Calculated properties

PBEsol run on Ge1 Si10 Sn1 [Cm], P-for-Si substitution (P_Si) (site 1 of 10), 1 in 30 finished: theoretical energy gap between occupied and unoccupied states = 0.000 eV
PBEsol run on Ge11Si [P3m1], Ga substituting for Ge (site 9 of 11), 9.09% Ga finished: theoretical energy gap between occupied and unoccupied states = 0.000 eV
LDA run on indium antimonide (InSb), neutral interstitial Li (Li_i), 32-atom cell finished: theoretical energy gap between occupied and unoccupied states = 0.000 eV
PBEsol run on Ca1 Cd1 Ge1 P2 [P63mc], Sc-for-Ca substitution (Sc_Ca), 1 in 8 finished: theoretical energy gap between occupied and unoccupied states = 0.000 eV
HSE06 run on C2 Na2 Pd1 [P-3m1], B-for-C substitution (B_C), under -1.2% of biaxial strain in the (0001) plane (on the ordered crystal's own axes), 8.33% B finished: theoretical energy gap between occupied and unoccupied states = 0.542 eV, M_tot per cell = 1 μ_B, maximum local spin moment = 0.280 μ_B
mBJ run on M'-type yttrium tantalate, N-for-O substitution (N_O) (4-fold site), 12.5% N finished: theoretical energy gap between occupied and unoccupied states = 2.299 eV
HSE03 run on carbon (C), substitutional B impurity (B_C) in a sheet, under +3.2% of biaxial strain in its plane, 1 in 32 finished: theoretical energy gap between occupied and unoccupied states = 0.000 eV, M_tot per cell = 1 μ_B, maximum local spin moment = 0.123 μ_B
GFN1-xTB (tight binding) run on Mo3 S6 Se2 W1 [Cm], Bi-for-Mo substitution (Bi_Mo) (site 3 of 3), 1 in 6 (remark: doubtful: it relaxed to a cell whose proportions differ from the given one's by over 8%) finished: theoretical energy gap between occupied and unoccupied states = 0.000 eV
PBE run on Al1 Ga1 N1 P1 [P3m1], neutral Ga vacancy (V_Ga), 36-atom cell finished: theoretical energy gap between occupied and unoccupied states = 0.000 eV
PBE run on ordered InP0.5As0.5 [P-4m2], neutral In antisite on the P site (In_P), 32-atom cell finished: theoretical energy gap between occupied and unoccupied states = 0.000 eV, theoretical largest energy gap near the Fermi level = 0.217 eV
vdW-DF-cx run on Cu1 Ga1 S1 Te1 [R3m], neutral Te antisite on the S site (Te_S), 28-atom cell finished: theoretical energy gap between occupied and unoccupied states = 0.048 eV
PBE run on Al2NP [P3m1], Sn substituting for P, under -2% of biaxial strain in the (0001) plane (on the ordered crystal's own axes), 25% Sn finished: theoretical energy gap between occupied and unoccupied states = 0.000 eV
PBE run on ordered TiCl1.5Br1.5, Sn-for-Ti substitution (Sn_Ti) in a sheet, 1 in 8 finished: theoretical energy gap between occupied and unoccupied states = 0.000 eV
PBEsol run on Al1 Ga1 In3 Sb5 [R3m], neutral In vacancy (V_In) (site 1 of 3), 40-atom cell finished: theoretical energy gap between occupied and unoccupied states = 0.000 eV
r2SCAN run on In5Ga2AlSb8 [Amm2], Sn substituting for In (site 3 of 3), 10% Sn finished: theoretical energy gap between occupied and unoccupied states = 0.000 eV
PBE run on Hg2 S2 Te1 Zn1 [Cm], neutral Te antisite on the Zn site (Te_Zn), 30-atom cell finished: theoretical energy gap between occupied and unoccupied states = 0.000 eV
LDA run on Ge2 Sb1 Sc1 Te5 [P3m1], neutral Ge antisite on the Te site (Ge_Te) (next to 3 Sc), 36-atom cell finished: theoretical energy gap between occupied and unoccupied states = 0.000 eV
rVV10 run on Mo1 Se1 Te3 W1 [P3m1], neutral Te vacancy (V_Te) (site 1 of 3), 24-atom cell finished: theoretical energy gap between occupied and unoccupied states = 0.258 eV
PBE+D3(BJ) run on Mo4 S4 Se1 Te3 [P3m1] finished: theoretical energy gap between occupied and unoccupied states = 0.074 eV
PBEsol run on Ag2 As2 Na1 Sc1 [P-62m], Hf-for-Sc substitution (Hf_Sc), 1 in 6 finished: theoretical energy gap between occupied and unoccupied states = 0.000 eV
r2SCAN run on As1 In6 Sb5 [P3m1], Sn-for-Sb substitution (Sn_Sb) (site 4 of 5), 6.67% Sn finished: theoretical energy gap between occupied and unoccupied states = 0.000 eV
r2SCAN run on Cd2 Hg2 Se1 Te3 [R3m] finished: theoretical energy gap between occupied and unoccupied states = 0.000 eV
PBEsol run on MgZn2SeTe2 [Cm], Cl substituting for Se (next to 1 Mg and 3 Zn), 25% Cl finished: theoretical energy gap between occupied and unoccupied states = 0.000 eV
PBEsol run on Al1 In1 N4 Sc2 [I4/mmm], Si-for-N substitution (Si_N) (next to 1 Al, 1 In and 4 Sc), 1 in 16 finished: theoretical energy gap between occupied and unoccupied states = 0.000 eV